{"formula": "iron germanide Fe13Ge3", "sg": "Pm-3m", "xc": "PBEsol", "density of states within about 0.4 eV of the Fermi energy [states/eV per atom]": 0.976, "degree of spin polarisation around E_F [%]": -1.19, "largest single-site spin moment (m_max) [Bohr magnetons]": 2.478}
{"formula": "Mo-W-Pd-Pt compound Mo2W2PdPt7", "sg": "Pmm2", "xc": "PBEsol", "density of states within about 0.4 eV of the Fermi energy [states/eV per atom]": 0.551}
{"formula": "Mo-Al compound MoAl5", "sg": "P321", "xc": "HSE12s", "density of states within about 0.4 eV of the Fermi energy [states/eV per atom]": 0.193}
{"formula": "Ti4CoS8", "sg": "C2/m", "xc": "r2SCAN", "density of states within about 0.4 eV of the Fermi energy [states/eV per atom]": 0.378, "degree of spin polarisation around E_F [%]": -22.96, "largest single-site spin moment (m_max) [Bohr magnetons]": 1.840}
{"formula": "hafnium zirconium niobium sulfide Hf2Zr2NbS10", "sg": "P3m1", "case": "at 2 GPa", "xc": "r²SCAN+rVV10", "density of states within about 0.4 eV of the Fermi energy [states/eV per atom]": 0.200}
{"formula": "molybdenum chromium nitride Mo5CrN6", "sg": "C2/m", "case": "keeping the Hf5CrN6 lattice", "xc": "PBEsol", "density of states within about 0.4 eV of the Fermi energy [states/eV per atom]": 0.685, "degree of spin polarisation around E_F [%]": 14.57, "largest single-site spin moment (m_max) [Bohr magnetons]": 2.550}
{"formula": "Mo-Pt compound Mo6Pt7", "sg": "R-3m", "case": "keeping the Ta6Pt7 lattice", "xc": "PBEsol", "density of states within about 0.4 eV of the Fermi energy [states/eV per atom]": 0.948}
{"formula": "silver manganese vanadium sulfide Ag3Mn3VS8", "sg": "R-3m", "case": "+0.75% equibiaxial strain in (0001)", "xc": "PBEsol", "density of states within about 0.4 eV of the Fermi energy [states/eV per atom]": 0.563, "degree of spin polarisation around E_F [%]": 17.12, "largest single-site spin moment (m_max) [Bohr magnetons]": 3.216, "ΔE vs. the undeformed cell [meV/atom]": 0.313, "average in-plane stress (σ_xx + σ_yy)/2 (tensile > 0) [GPa]": 0.421}
{"formula": "SnMoSeTe3", "sg": "P-6m2", "xc": "rev-vdW-DF2", "density of states within about 0.4 eV of the Fermi energy [states/eV per atom]": 0.365}
{"formula": "NbW2MoTe8", "sg": "P3m1", "xc": "r²SCAN+rVV10", "density of states within about 0.4 eV of the Fermi energy [states/eV per atom]": 0.300, "VRH shear modulus G [GPa]": 28.51, "Young's modulus E in the Hill approximation [GPa]": 68.83, "C11 [GPa]": 123.6, "C12 [GPa]": 32.41, "C13 [GPa]": 12.00}
{"formula": "C14H10N4S4", "sg": "C2/m", "xc": "r2SCAN", "density of states within about 0.4 eV of the Fermi energy [states/eV per atom]": 0.169}
{"formula": "zirconium tungsten titanium carbide Zr2WTi2C5", "sg": "R-3m", "case": "ordered R-3m structure with 25% unlike-atom pairs", "xc": "HSE06", "density of states within about 0.4 eV of the Fermi energy [states/eV per atom]": 0.174}
{"formula": "Zn2SbTi3O8", "sg": "R-3m", "xc": "optPBE-vdW", "density of states within about 0.4 eV of the Fermi energy [states/eV per atom]": 0.396}
{"formula": "cesium uranium silver selenide CsUAgSe3", "sg": "Cmcm", "xc": "AM05", "density of states within about 0.4 eV of the Fermi energy [states/eV per atom]": 1.092, "degree of spin polarisation around E_F [%]": 99.32, "largest single-site spin moment (m_max) [Bohr magnetons]": 2.076}
{"formula": "ordered VPtSe2.5Te1.5", "sg": "P3m1", "case": "magnetic moments reversed on every other (0001) plane", "xc": "LDA", "density of states within about 0.4 eV of the Fermi energy [states/eV per atom]": 0.576, "largest single-site spin moment (m_max) [Bohr magnetons]": 1.343}
{"formula": "tungsten gallium carbide W3GaC2", "sg": "P6_3/mmc", "xc": "OFR2", "density of states within about 0.4 eV of the Fermi energy [states/eV per atom]": 0.612}
{"formula": "Fe-Pt-Mn compound Fe5Pt6Mn", "sg": "Cmmm", "xc": "r2SCAN", "density of states within about 0.4 eV of the Fermi energy [states/eV per atom]": 0.612, "degree of spin polarisation around E_F [%]": -51.80, "largest single-site spin moment (m_max) [Bohr magnetons]": 3.975}
{"formula": "copper cadmium sulfide Cu2CdS4", "sg": "I4_1/a", "xc": "vdW-DF-cx", "density of states within about 0.4 eV of the Fermi energy [states/eV per atom]": 0.372}
{"formula": "Ti8AgPdZn2", "sg": "I4/mmm", "case": "-1% uniaxial strain along [001]", "xc": "r²SCAN+D3(BJ)-ATM", "density of states within about 0.4 eV of the Fermi energy [states/eV per atom]": 0.652, "ΔE vs. the undeformed cell [meV/atom]": 0.314, "uniaxial stress (tension positive) [GPa]": -0.574}
{"formula": "Pd8SbP2", "sg": "C2/m", "case": "+1.5% equibiaxial strain in (100)", "xc": "PBEsol", "density of states within about 0.4 eV of the Fermi energy [states/eV per atom]": 0.400, "ΔE vs. the undeformed cell [meV/atom]": 5.527, "average in-plane stress (σ_xx + σ_yy)/2 (tensile > 0) [GPa]": 3.779}
{"formula": "Pt-Ni compound Pt3Ni4", "sg": "Immm", "case": "NM calculation", "xc": "PBEsol", "density of states within about 0.4 eV of the Fermi energy [states/eV per atom]": 1.886, "relative energy E_rel (FM-initialized state taken as zero) [meV per Ni atom]": 29.99}
{"formula": "IrSbTe", "sg": "P2_1/c", "xc": "mBEEF", "density of states within about 0.4 eV of the Fermi energy [states/eV per atom]": 0.073}
{"formula": "Si9C7", "sg": "P3m1", "xc": "GFN1-xTB (tight binding)", "remark": "doubtful: the cell's symmetry or starting geometry may have kept it from a lower structure", "density of states within about 0.4 eV of the Fermi energy [states/eV per atom]": 0.186}
{"formula": "HfZr2Ni4Ge2Si2", "sg": "Immm", "xc": "HSEsol", "density of states within about 0.4 eV of the Fermi energy [states/eV per atom]": 0.269}
{"formula": "Sr-Pt-Sn compound SrPtSn", "sg": "P2_13", "xc": "r²SCAN+rVV10", "density of states within about 0.4 eV of the Fermi energy [states/eV per atom]": 0.350}
{"formula": "Rb2MnFeC6N6", "sg": "Fm-3m", "xc": "optB86b-vdW+SOC", "density of states within about 0.4 eV of the Fermi energy [states/eV per atom]": 0.267, "largest single-site spin moment (m_max) [Bohr magnetons]": 0.871, "magnitude of the largest atomic orbital magnetic moment [Bohr magnetons]": 0.070}
{"formula": "vanadium cobalt nickel silicide V2Co3NiSi6", "sg": "R3m", "xc": "mBEEF", "density of states within about 0.4 eV of the Fermi energy [states/eV per atom]": 0.405}
{"formula": "strontium indium gold nitride Sr4In3AuN4", "sg": "I4mm", "case": "(001)-plane biaxial strain: +1.5%, cell clamped out of plane", "xc": "r2SCAN", "density of states within about 0.4 eV of the Fermi energy [states/eV per atom]": 0.347, "ΔE vs. the undeformed cell [meV/atom]": 3.583, "average in-plane stress (σ_xx + σ_yy)/2 (tensile > 0) [GPa]": 2.028}
{"formula": "B6AlSb6As", "sg": "R3m", "case": "at 2 GPa", "xc": "PBEsol", "density of states within about 0.4 eV of the Fermi energy [states/eV per atom]": 0.131}
{"formula": "ordered In2.5Al0.5As0.5P3.5", "sg": "R3m", "case": "(0001)-plane biaxial strain: -3%, cell clamped out of plane", "xc": "PBEsol", "density of states within about 0.4 eV of the Fermi energy [states/eV per atom]": 0.160, "ΔE vs. the undeformed cell [meV/atom]": 25.21, "average in-plane stress (σ_xx + σ_yy)/2 (tensile > 0) [GPa]": -5.875}
{"formula": "strontium lanthanum vanadium oxide SrLaVO4", "sg": "Cmcm", "xc": "OFR2", "density of states within about 0.4 eV of the Fermi energy [states/eV per atom]": 0.271, "degree of spin polarisation around E_F [%]": 90.34, "largest single-site spin moment (m_max) [Bohr magnetons]": 1.714}
{"formula": "MgIn7La4Pt2Li2", "sg": "P1", "case": "(001)-plane biaxial strain: -1.5%, cell clamped out of plane", "xc": "HSE06", "density of states within about 0.4 eV of the Fermi energy [states/eV per atom]": 0.504}